At the r2SCAN+rVV10 with PBEsol's Born charges and ε∞ level, GdScO3 (perovskite) (monodomain P21/c phase under (111) epitaxial strain of 0%, referred to pseudocubic axes a ≤ b ≤ c, fixed-strain response at 0 K) (remark: not checked against measurements; functionals give different space groups) shows an out-of-plane εr between E = −1 and +1 MV/cm of 25.9, an induced OOP polarization at a bias field of 1 MV/cm of 2.21 μC cm⁻² and a dielectric energy storage density under a field of 1 MV/cm perpendicular to the film of 1.11 J/cm³.
According to r2SCAN+rVV10 with PBEsol's Born charges and ε∞, perovskite SrTiO3 with 2 Ba for Sr and 2 Hf for Ti in 8 formula units (one quasi-random cell, stress-free, space group Cc, pseudocubic axes a ≤ b ≤ c, single domain at 0 K and fixed strain) (remark: this method missed its lab check; seems to include a switch that may be irreversible; the cell is polar, so this may be a frozen ferroelectric's response; omits the quantum motion that keeps real SrTiO3 non-polar) has a large-signal permittivity along b over ±1 MV/cm of 156, an induced polarization ΔPb at 1 MV/cm (E ∥ b, polarity with the weaker response) of 5.62 μC cm⁻², a stored energy density ∫E dP from 0 to 1 MV/cm along b, on the stiffer side of the P–E curve of 2.60 J/cm³, an induced dipole moment per unit volume at 1 MV/cm along the dielectrically softer sense of b of 21.78 μC cm⁻² and a stored energy density ∫E dP from 0 to 1 MV/cm along b, on the softer side of the P–E curve of 5.73 J/cm³.
At the DFT (LDA) level, layered perovskite Sr5Ti4O13 (Ruddlesden-Popper) with 1 La in place of Sr and 1 Sc in place of Ti for every 2 formula units (lowest-energy configuration found, zero stress, SG P1, ideal RP axes a ≤ b, single-domain, 0 K, strain held fixed) (remark: the same calculation in r2SCAN+rVV10 missed its lab check; the cell is polar, so this may be a frozen ferroelectric's response) shows a relative permittivity εr in the a direction from the D–E chord between ±1 MV/cm of 124, a dielectric polarisation induced along a by a 1 MV cm⁻¹ field in the lower-permittivity sense of 9.65 μC cm⁻², an a-axis stored energy density U at 1 MV/cm for the stiffer polarity of 4.22 J/cm³, a polarization change ΔP along a under 1 MV/cm applied in the dielectrically softer sense of 12.15 μC cm⁻² and a volumetric energy density on charging to 1 MV cm⁻¹ in the dielectrically softer sense along a of 4.82 J/cm³.
According to DFT-PBEsol, rock-salt MgO co-substituted with 1 Sc at Mg sites and 1 N at O sites in 16 formula units (lowest-energy ordering found, stress-free, I4mm symmetry, pseudocubic a ≤ b ≤ c, single-domain clamped crystal at 0 K) (remark: not checked against measurements; r2SCAN+rVV10 misses the rise in permittivity seen in real (Be,Mg)O films) has a secant permittivity along c between ±1 MV/cm of 11.7, an induced dipole moment per unit volume along c in a 1 MV/cm field of 0.94 μC cm⁻² and an energy storage density at 1 MV/cm along c of 0.47 J/cm³.
At the DFT-PBEsol level, a (101) superlattice of rutile TiO2 and ZrO2 (1 and 3 cation planes in turn, stress-free, space group Pc, the ideal rutile cell's axes, single domain at 0 K and fixed strain) (remark: the same calculation in r2SCAN+rVV10 missed its lab check; the cell is polar, so this may be a frozen ferroelectric's response; undoped rutile TiO2 comes out much too soft) shows a dielectric constant κ normal to the layers, averaged over the field range ±1 MV/cm of 45.6, an out-of-plane induced polarization at a field of 1 MV/cm, stiffer sense of 3.93 μC cm⁻², an electrostatic energy density at a field of 1 MV/cm normal to the layers (stiffer sense) of 1.95 J/cm³, a ΔP(1 MV/cm) normal to the layers, softer sense of 3.97 μC cm⁻² and a Ue at 1 MV/cm, field normal to the layers in the softer sense of 1.98 J/cm³.